Calculated properties

| compound | space group | system | theory | result |
|---|---|---|---|---|
| Zr8Ta3SbO26 | C2, No. 5 | - | DFT (r2SCAN) | formation enthalpy -3.35 eV atom⁻¹ |
| LiLa3Ti2O9 | P21/c | - | hybrid DFT (HSE06) | optical dielectric constant 4.60; lowest optical phonon frequency ω_opt(Γ) 53 1/cm; highest Γ-point phonon frequency including LO–TO splitting 738 1/cm |
| MoSeS | P-3m1, No. 164 | temperature: 300 | r2SCAN+rVV10 | lattice thermal conductivity along the most conductive direction at room temperature (dispersion-corrected r2SCAN) 68.4 W/(m·K); direction-averaged phonon thermal conductivity of the isotopically pure crystal at room temperature from the Boltzmann transport equation with r2SCAN 53.13 W/(m·K); 4-phonon to total scattering rate ratio for heat-carrying modes (phonon BTE, r2SCAN, 300 K) 1.7 %; phonon mean-free-path at a normalised accumulated thermal conductivity of 0.5 at room temperature (Peierls–Boltzmann equation, r²SCAN) 139.7 nm; lattice contribution to the thermal conductivity along a at room temperature (Boltzmann transport, r2SCAN functional) 68.41 W/(m·K); r2SCAN lattice thermal conductivity κ_L in the b direction at room temperature from the phonon Boltzmann equation 68.41 W/(m·K) |
| OsW2Te4 | C2/m, No. 12 | - | r2SCAN+rVV10 | B_0 103 GPa |